Computed values

Crystal & Space group & System & Method & Remark & Result \\
\hline
zinc-blende BP & F-43m & Sn on B's site, with the pure elements as reservoirs & HSE & not checked against measurements & defect formation energy E^f for a mid-gap Fermi level 4.84 eV; q minimizing the formation energy E_f(q) at E_F = E_g/2 above the VBM 1 e; charge-state +1 formation energy (E_F at the VB maximum) 3.86 eV \\
hydroxylated m-HfO2(-111) (2.3 terminal OH and 2.3 μ-OH per nm²) & - & band of the O-H stretch of hydrogen-bonded OH bonded to two Hf (3 modes per cell) at the reacting site before the step O-H* + HfI4 → O-HfI3* + HI, 1.3 nm² cell & rev-vdW-DF2 & not checked against measurements & infrared intensity per cell for polarization perpendicular to the surface 110 km/mol \\
abstraction reaction MoO2Cl2 + CH3 → MoO2Cl + CH3Cl in the gas phase & - & - & transition-state theory with Eckart tunneling on ωB97M-V//ωB97X-D3(BJ) & not checked against measurements & log₁₀ of the rate coefficient in cm³ molecule⁻¹ s⁻¹ at 100 °C in the high-pressure limit -21.6; log₁₀ of the rate coefficient in cm³ molecule⁻¹ s⁻¹ at 200 °C in the high-pressure limit -19.8; log₁₀ of the rate coefficient in cm³ molecule⁻¹ s⁻¹ at 300 °C in the high-pressure limit -18.6; log₁₀ of the rate coefficient in cm³ molecule⁻¹ s⁻¹ at 400 °C in the high-pressure limit -17.7 \\
ZnInGaO4 & R3m & Er on Ga's site, ordered model, neutral & HSE & - & Er-O bond length (3 nearest O atoms) 2.09 angstrom; Er–O bond-stretching stiffness for each of the 3 O atoms closest to Er 11.7 eV/Å²; separation between erbium and its 4th closest neighboring oxygen atom 2.15 angstrom; Er–O stretching force constant for the 4th nearest O atom 6.7 eV/Å²; separation between erbium and its 5th closest neighboring oxygen atom 2.17 angstrom; Er–O stretching force constant for the 5th nearest O atom 6.5 eV/Å² \\
adsorbate-free Ir(111) & - & surface Ir atom (bonded to 9 Ir, and to Cl of the adsorbate; level with the adsorbate-free surface's top heavy atom; one of 3 alike) beside reacted SiCl2 (split into ClSi (on Ir) and Cl (on Ir)), coverage 0.98 per nm² & PBEsol ΔSCF on r2SCAN+rVV10 geometries & its lab check passed, but had no case like this; other products may be lower & E_B(Ir 4f7/2) (E_F = 0, calibrated to one experimental line) 60.49 eV; XPS chemical shift of Ir 4f7/2 from the substrate component -0.31 eV \\
SiHI3(ads) → SiI3(ads) + H(ads) on Si-terminated tetragonal WSi2(112) & - & - & rev-vdW-DF2 & this method missed its lab check; a pose with a barely broken bond is lower; further bonds break past the saddle & activation energy from the adsorbed reactant 0.17 eV \\
CH3OH(ads) → CH2OH(ads) + H(ads) on Si-terminated Mo5Si3(110) & - & - & RPBE//rev-vdW-DF2 & - & activation energy from the adsorbed reactant 1.07 eV; saddle-point energy with respect to the gaseous reactant 1.13 eV \\
aluminum-doped ZrO2, monoclinic P21/c polymorph, 6.25% cation-site substitution, 1.56% of O sites vacant as compensation & - & clamped to the polar phase's (001) plane at +3% biaxial strain, in its own lowest orientation, one quasi-random Zr30Al2O63 cell & GGA-PBEsol & not checked against measurements & smallest pseudocubic lattice constant 5.096 angstrom; middle pseudocubic lattice parameter 5.184 angstrom; long-axis lattice parameter of the pseudocubic cell 5.398 angstrom \\